Compound & Space group & experiment & Theory & Result \\
\hline
GdBrCl2 & C2/m & - & r2SCAN+rVV10 & m$_e$* (DOS) 47 m_e; effective density of states in the conduction band at 300 K 8e+21 cm^-3; energy of the next same-spin conduction band above the lowest conduction band 0.03 eV; hole mass 1.6 m_e; effective hole mass in the layer plane 2.2 m_e; density of states effective mass of holes 2.1 m_e \\
Sr$_2$MgSbAs & Cmc2$_1$, #36 & - & r2SCAN+rVV10 & m$_e$* (DOS) 0.50 m_e; effective density of states in the conduction band at 300 K 9e+18 cm^-3; CB1–CB2 separation 0.49 eV; hole mass 0.64 m_e; density of states effective mass of holes 0.86 m_e; valence-band effective DOS at 300 K 2e+19 cm^-3 \\
CaAg$_2$CuF$_6$ & P2$_1$/c, #14 & - & r²SCAN & m$_e$* (DOS) 12 m_e; effective density of states in the conduction band at 300 K 9.8e+20 cm^-3; energy of the next same-spin conduction band above the lowest conduction band 0.00 eV; opposite-spin CB edge relative to the overall CB minimum 0.74 eV; hole mass 14 m_e; density of states effective mass of holes 9.9 m_e \\
NaCa2Cl5 & Cmcm & - & r2SCAN+rVV10 & m$_e$* (DOS) 0.48 m_e; effective density of states in the conduction band at 300 K 8.3e+18 cm^-3; CB1–CB2 separation 0.35 eV; hole mass 1.9 m_e; density of states effective mass of holes 5.6 m_e; valence-band effective DOS at 300 K 3.3e+20 cm^-3 \\
RbBa$_2$PaO$_5$ & Immm, #71 & - & r²SCAN & m$_e$* (DOS) 2.3 m_e; effective density of states in the conduction band at 300 K 9e+19 cm^-3; CB1–CB2 separation 0.46 eV; hole mass 1.9 m_e; density of states effective mass of holes 1.8 m_e; valence-band effective DOS at 300 K 6.3e+19 cm^-3 \\
NaCoMnCl$_6$ & C2/c, #15 & - & r2SCAN+U & m$_e$* (DOS) 8.7 m_e; effective density of states in the conduction band at 300 K 6.5e+20 cm^-3; energy of the next same-spin conduction band above the lowest conduction band 0.01 eV; opposite-spin CB edge relative to the overall CB minimum 2.29 eV; hole mass 11 m_e; density of states effective mass of holes 5.3 m_e \\
Sr$_2$CaAs$_2$ & Ibam, #72 & - & r2SCAN+rVV10 & m$_e$* (DOS) 0.25 m_e; effective density of states in the conduction band at 300 K 3.2e+18 cm^-3; CB1–CB2 separation 0.07 eV; hole mass 0.68 m_e; density of states effective mass of holes 1.0 m_e; valence-band effective DOS at 300 K 2.5e+19 cm^-3 \\
Ba$_6$AuP$_3$ & P2$_1$/m, #11 & - & r2SCAN+rVV10 & m$_e$* (DOS) 1.2 m_e; effective density of states in the conduction band at 300 K 3.3e+19 cm^-3; CB1–CB2 separation 0.00 eV; hole mass 1.3 m_e; density of states effective mass of holes 3.5 m_e; valence-band effective DOS at 300 K 1.7e+20 cm^-3 \\
NaV(SO$_4$)$_2$ & R$\bar{3}$, #148 & - & r2SCAN+U & m$_e$* (DOS) 6.4 m_e; effective density of states in the conduction band at 300 K 4.1e+20 cm^-3; energy of the next same-spin conduction band above the lowest conduction band 1.96 eV; opposite-spin CB edge relative to the overall CB minimum 1.32 eV; hole mass 6.2 m_e; density of states effective mass of holes 8.7 m_e \\
Tl2RhF5 & C2/c & - & r²SCAN & m$_e$* (DOS) 6.9 m_e; effective density of states in the conduction band at 300 K 4.5e+20 cm^-3; CB1–CB2 separation 0.95 eV; hole mass 3.2 m_e; density of states effective mass of holes 3.4 m_e; valence-band effective DOS at 300 K 1.5e+20 cm^-3 \\
BiMg2RhO6 & R3 & - & r²SCAN & m$_e$* (DOS) 0.34 m_e; effective density of states in the conduction band at 300 K 5.1e+18 cm^-3; CB1–CB2 separation 2.76 eV; hole mass 3.6 m_e; density of states effective mass of holes 8.9 m_e; valence-band effective DOS at 300 K 6.7e+20 cm^-3 \\
TiWO4 & Cmmm & - & r2SCAN+U & m$_e$* (DOS) 1.6 m_e; effective density of states in the conduction band at 300 K 5.3e+19 cm^-3; energy of the next same-spin conduction band above the lowest conduction band 0.00 eV; hole mass 1.2 m_e; density of states effective mass of holes 1.9 m_e; valence-band effective DOS at 300 K 6.7e+19 cm^-3 \\
Cs$_2$RhVS$_4$ & Fddd, #70 & - & r2SCAN+rVV10 & m$_e$* (DOS) 18 m_e; effective density of states in the conduction band at 300 K 2e+21 cm^-3; energy of the next same-spin conduction band above the lowest conduction band 0.00 eV; hole mass 2.0 m_e; density of states effective mass of holes 2.8 m_e; valence-band effective DOS at 300 K 1.2e+20 cm^-3 \\
KVO$_2$(IO$_3$)$_2$ & P2$_1$/c, #14 & - & r²SCAN & m$_e$* (DOS) 6.0 m_e; effective density of states in the conduction band at 300 K 3.7e+20 cm^-3; CB1–CB2 separation 0.00 eV; hole mass 23 m_e; density of states effective mass of holes 21 m_e; valence-band effective DOS at 300 K 2.4e+21 cm^-3 \\
KHg(CN)$_2$Cl·H$_2$O & Pnma, #62 & - & r2SCAN+rVV10 & m$_e$* (DOS) 1.7 m_e; effective density of states in the conduction band at 300 K 5.6e+19 cm^-3; CB1–CB2 separation 0.00 eV; hole mass 0.89 m_e; density of states effective mass of holes 1.6 m_e; valence-band effective DOS at 300 K 4.9e+19 cm^-3 \\
Ba$_2$(HF)$_3$(AsF$_6$)(BF$_4$)$_2$F & P6$_3$/mmc, #194 & - & r²SCAN & m$_e$* (DOS) 5.5 m_e; effective density of states in the conduction band at 300 K 3.2e+20 cm^-3; CB1–CB2 separation 0.00 eV; hole mass 25 m_e; density of states effective mass of holes 12 m_e; valence-band effective DOS at 300 K 1e+21 cm^-3 \\
NiMn$_5$(PO$_4$)$_6$ & R3, #146 & - & r2SCAN+U & m$_e$* (DOS) 3.1 m_e; effective density of states in the conduction band at 300 K 1.3e+20 cm^-3; energy of the next same-spin conduction band above the lowest conduction band 0.00 eV; opposite-spin CB edge relative to the overall CB minimum 1.01 eV; hole mass 9.1 m_e; density of states effective mass of holes 7.4 m_e \\
C$_8$H$_9$NO$_9$Zn & P$\bar{1}$, #2 & - & r2SCAN+rVV10 & m$_e$* (DOS) 10 m_e; effective density of states in the conduction band at 300 K 8.2e+20 cm^-3; CB1–CB2 separation 0.02 eV; hole mass 12 m_e; density of states effective mass of holes 13 m_e; valence-band effective DOS at 300 K 1.1e+21 cm^-3 \\
Rb$_3$Mn$_2$SnCl$_9$ & P$\bar{3}$m1, #164 & - & r2SCAN+U+rVV10 & m$_e$* (DOS) 1.3 m_e; effective density of states in the conduction band at 300 K 3.8e+19 cm^-3; energy of the next same-spin conduction band above the lowest conduction band 0.37 eV; hole mass 1.4 m_e; density of states effective mass of holes 2.2 m_e; valence-band effective DOS at 300 K 8.5e+19 cm^-3 \\
graftonite-type Mn$_3$(PO$_4$)$_2$ & P2$_1$/c, #14 & - & r2SCAN+U & m$_e$* (DOS) 0.30 m_e; effective density of states in the conduction band at 300 K 4.1e+18 cm^-3; energy of the next same-spin conduction band above the lowest conduction band 1.26 eV; opposite-spin CB edge relative to the overall CB minimum 0.35 eV; hole mass 3.2 m_e; density of states effective mass of holes 4.5 m_e \\
K$_3$YBi$_2$Te$_6$ & C2/m, #12 & - & r2SCAN+rVV10 & m$_e$* (DOS) 0.85 m_e; effective density of states in the conduction band at 300 K 2e+19 cm^-3; CB1–CB2 separation 0.37 eV; hole mass 1.0 m_e; density of states effective mass of holes 5.6 m_e; valence-band effective DOS at 300 K 3.3e+20 cm^-3 \\
trigonal Te & - & hole mass 0.19 m_e & r2SCAN+rVV10 & m$_e$* (DOS) 0.12 m_e; effective density of states in the conduction band at 300 K 1e+18 cm^-3; CB1–CB2 separation 1.10 eV; hole mass 0.19 m_e; density of states effective mass of holes 0.86 m_e; valence-band effective DOS at 300 K 2e+19 cm^-3 \\
rock-salt KCl & Fm-3m & - & r2SCAN+rVV10 & m$_e$* (DOS) 0.45 m_e; effective density of states in the conduction band at 300 K 7.5e+18 cm^-3; CB1–CB2 separation 2.96 eV; hole mass 3.5 m_e; density of states effective mass of holes 6.9 m_e; valence-band effective DOS at 300 K 4.6e+20 cm^-3 \\
K$_6$PdAs$_2$ & R$\bar{3}$m, #166 & - & r2SCAN+rVV10 & m$_e$* (DOS) 0.26 m_e; effective density of states in the conduction band at 300 K 3.3e+18 cm^-3; CB1–CB2 separation 2.24 eV; hole mass 2.9 m_e; density of states effective mass of holes 7.7 m_e; valence-band effective DOS at 300 K 5.3e+20 cm^-3 \\